1. GeH4 adsorbed on bare Pd(111), coverage 0.95 per nm², reacted: split into GeH (on Pd) and 3 × H (on Pd), 3 Ge-H bonds opened: r2SCAN+rVV10 summed Bader charge over the original adsorbate atoms 0.26 e, work function change upon adsorption -0.34 eV